Computed values

* barium lanthanum indium oxide (Ba₃LaInO₆) in R3̄c, #167: r2SCAN meta-GGA B0 90 GPa
* strontium indium germanide (Sr₃In₂Ge₄) in C2/m, #12: HSE06 hybrid DFT calculated bandgap energy 0.00 eV
* scandium titanium niobium nitride (Sc₂TiNbN₄) in P2/m, #10: r2SCAN meta-GGA Sc 3d partial density of states at the Fermi level per eV per Sc atom 0.23, Ti 3d partial density of states at the Fermi level per eV per Ti atom 0.96, Nb 4d partial density of states at the Fermi level per eV per Nb atom 0.93, N 2p partial density of states at the Fermi level per eV per N atom 0.11
* rippite (KNbSi₂O₇): r2SCAN meta-GGA n(K 3p) per atom summed over filled states 6.0, potassium 3p band centre (filled states only, valence band top at zero) -11.09 eV, n(Nb 4d) per atom summed over filled states 2.5, niobium 4d band centre (filled states only, valence band top at zero) -3.45 eV, n(Si 3p) per atom summed over filled states 0.9, silicon 3p band centre (filled states only, valence band top at zero) -4.48 eV
* W3MnB4 in Pmm2: r2SCAN meta-GGA formation energy -0.40 eV atom⁻¹
* Ca2HfZrN4 in P2/m: r2SCAN meta-GGA Zr NQCC (absolute value) 13.5 MHz, highest ν_NQR(Zr) 4.06 MHz
* potassium cobalt chromium selenide (KCoCrSe₃) in P2₁/m, #11: r2SCAN meta-GGA mean Bader charge on potassium atoms 0.82 e, mean Bader charge on cobalt atoms 0.68 e, mean Bader charge on chromium atoms 1.27 e, mean Bader charge on selenium atoms -0.92 e
* intermetallic V₅Cr₄Ni in P4/mmm, #123: r2SCAN meta-GGA average volume per atom 12.6 Å³ per atom
* dhcp Gd: r2SCAN meta-GGA bare Drude plasma energy 2.54 eV, minimum unscreened ħω_p over polarizations 0.61 eV, lowest plasmon excitation energy 11.81 eV, fraction of incident sunlight absorbed by an opaque specimen 47 %, visible light transmittance of a 10 nm film 29 %, width of the photon-energy range with hyperbolic dispersion 0.06 eV
* C₉H₈ClNO₃ in P1̄, #2: r²SCAN+rVV10 Cl NQCC (absolute value) 67.9 MHz, highest ν_NQR(Cl) 34.2 MHz
* TaCo in Pnma: r2SCAN meta-GGA Ta–Co nearest-neighbor distance 2.53 Å
* intermetallic MoFe₃Pt₄ in Pmma, #51: r2SCAN meta-GGA magnetic moment at the Mo site -0.70 μ_B
* TaBr2F2 in Immm: r²SCAN+rVV10 band gap pressure coefficient -47.9 meV/GPa, calculated hydrostatic deformation potential of the gap (dE_g/dlnV) 0.81 eV, calculated aV (lowest direct gap) 0.29 eV, bulk modulus under hydrostatic loading 17.0 GPa
* SnPo in R3m: r²SCAN+rVV10 average volume per atom 34.3 Å³ per atom
* Y₆SiS₅ in C2/m, #12: r2SCAN meta-GGA σ_abs/V for a small spherical nanoparticle in water at λ = 400–700 nm 26 μm²/μm³, σ_abs/V for a small spherical nanoparticle in water at λ = 700–1350 nm 22 μm²/μm³
* BaTe2 in Pnma: r²SCAN+rVV10 ΔE_hull 6 meV atom⁻¹, cohesive energy 3.84 eV atom⁻¹, mass per unit volume 5.96 g/cm³, DFT+SOC formation energy -1.423 eV atom⁻¹
* niobium rhodium silicide (NbRhSi) in Pnma, #62: r2SCAN meta-GGA imaginary part of the interband dielectric function at 0.5 eV 46, imaginary part of the interband dielectric function at 0.75 eV 47, imaginary part of the interband dielectric function at 1 eV 32, imaginary part of the interband dielectric function at 1.25 eV 34, imaginary part of the interband dielectric function at 1.5 eV 37, imaginary part of the interband dielectric function at 2 eV 28
* C₁₂H₁₄F₃NO₄SSn in P1̄, #2: r²SCAN+rVV10 ΔE_hull 294 meV atom⁻¹, cohesive energy 4.65 eV atom⁻¹, mass per unit volume 2.02 g/cm³, DFT+SOC formation energy -0.465 eV atom⁻¹
* intermetallic ZrRhIrPt in Pmmm, #47: r2SCAN meta-GGA bare Drude plasma energy 5.59 eV, minimum unscreened ħω_p over polarizations 5.40 eV, lowest plasmon excitation energy 13.08 eV, fraction of incident sunlight absorbed by an opaque specimen 42 %, visible light transmittance of a 10 nm film 20 %, width of the photon-energy range with hyperbolic dispersion 0.00 eV
* Sc(OH)Br₂·5H₂O in P1̄, #2: r²SCAN+rVV10 hole effective mass at 7° from [011̄] 5.7 m_0, hole mass 12° off the a-axis 19 m_0
* intermetallic YCo₂Zn₉ in I4₁/amd, #141: r2SCAN meta-GGA mean atoms-in-molecules (AIM) basin volume for Y 16.6 Å³, mean atoms-in-molecules (AIM) basin volume for Co 13.8 Å³, mean atoms-in-molecules (AIM) basin volume for Zn 14.7 Å³
* C₆H₅N₅ in Cc, #9: r²SCAN+rVV10 B0 22 GPa
* yttrium bismuth sulfide (YBiS₃) in P2₁/m, #11: r²SCAN+rVV10 electron effective mass parallel to the layers 0.51 m_0, me* (DOS) 0.88 m_0, effective DOS Nc (T = 300 K) 2.1e+19 per cm³, CB1–CB2 separation 0.08 eV, hole mass 0.75 m_0, intralayer hole effective mass 0.68 m_0
* intermetallic ScAgGaSn in Pmmm, #47: r2SCAN meta-GGA width of the photon-energy range with hyperbolic dispersion 0.00 eV, average interband ε₂ between 800 and 2500 nm 33
* intermetallic Y₂PdPt₉ in P4/mmm, #123: r2SCAN meta-GGA Y 4d partial density of states at the Fermi level per eV per Y atom 0.27, Pd 4d partial density of states at the Fermi level per eV per Pd atom 1.09, Pt 5d partial density of states at the Fermi level per eV per Pt atom 1.01
* magnesium cadmium indium chloride (MgCdInCl₅) in C2/c, #15: r²SCAN+rVV10 electric field gradient Vzz at In 5.11 ×10²¹ V/m², In-site field-gradient asymmetry parameter 0.15, In NQCC (absolute value) 95.5 MHz, highest ν_NQR(In) 15.9 MHz
* ScInMo2O8 in P-3m1: r²SCAN+U mean Bader charge on scandium atoms 2.20 e, mean Bader charge on indium atoms 0.94 e, mean Bader charge on molybdenum atoms 2.78 e, mean Bader charge on oxygen atoms -1.09 e
* InGeNbO₆ in P4₂nm, #102: r2SCAN meta-GGA mean Bader charge on indium atoms 2.03 e, mean Bader charge on germanium atoms 2.58 e, mean Bader charge on niobium atoms 2.91 e, mean Bader charge on oxygen atoms -1.25 e
* NaPdAlF6 in P-31c: r²SCAN shifted to the HSE06 gap no(589 nm) 1.51, n (E ∥ c, λ = 589 nm) 1.44
* strontium silver bromide (Sr₂AgBr₅) in C2/c, #15: r²SCAN+rVV10 shifted to the HSE06 gap absorption threshold for vertical transitions at α = 1 μm⁻¹ 4.84 eV, calculated E_onset − Eg 1.27 eV, absorption threshold for vertical transitions at α = 10 μm⁻¹ 5.18 eV, 589 nm absorption coefficient due to k-conserving transitions 0.00 per μm, ideal solar cell efficiency η (thickness L = 0.5 μm, direct absorption) 0.0 %
* lanthanum indium germanide (La₃InGe₂) in Immm, #71: r2SCAN meta-GGA mean Bader charge on lanthanum atoms 1.34 e, mean Bader charge on indium atoms -0.66 e, mean Bader charge on germanium atoms -1.68 e
* zirconium copper antimonide (Zr₅CuSb₃) in P6₃/mcm, #193: r2SCAN meta-GGA average volume per atom 20.8 Å³ per atom